When tetragonal Sn$_{2}$Cu$_{2}$Ba (I4/mmm) is calculated with r2SCAN, the bulk resistivity times mean free path along the axis where the product is largest is 15.6 ×10⁻¹⁶ Ω m².

When hexagonal Rh$_{3}$Fe$_{2}$Sr (P6/mmm) is calculated with r2SCAN, the spectral width of the hyperbolic regime is 0.00 eV and the average interband ε₂ between 800 and 2500 nm is 43.

We ran r2SCAN on triclinic Mn$_{3}$Pr$_{2}$Sb$_{4}$S$_{12}$ (P$\bar{1}$) and found that its largest local spin moment inside an atomic sphere, neglecting 4f moments is 4.25 μ_B.

When monoclinic ZrY$_{2}$Cs$_{2}$Se$_{6}$ (C2/m) is calculated with r2SCAN+rVV10, the G is 20.0 GPa, the elastic modulus is 50.3 GPa, the Poisson's ratio is 0.25, the ρ is 4.62 g/cm³, the B is 33.8 GPa and the universal elastic anisotropy index is 0.92.

When monoclinic Zn$_{3}$Mn$_{2}$Mo$_{4}$C$_{3}$ (C2/c) is calculated with r2SCAN, the Mn–C nearest-neighbor distance is 2.06 Å, the Mo–C nearest-neighbor distance is 2.07 Å and the Mn–Zn nearest-neighbor distance is 2.71 Å.

When Nb2Ru3Zn (Cmmm) is calculated with r2SCAN, the lightness (L*) is 81, the redness (a*) is -1, the CIELAB b* is -3 and the CIELAB chroma C* is 3.

When MgMnTaO6 (P42nm) is calculated with r2SCAN+U, the DOS(E$_{F}$) is 0.33 per eV per atom.

We ran r2SCAN+rVV10 on AgB12H12 (P-1) and found that its m*$_{DOS}$,h is 9.8 m₀, its effective DOS N$_{v}$ (T = 300 K) is 7.6e+20 per cm³ and its VB1–VB2 splitting in the spin channel of the VBM is 0.00 eV.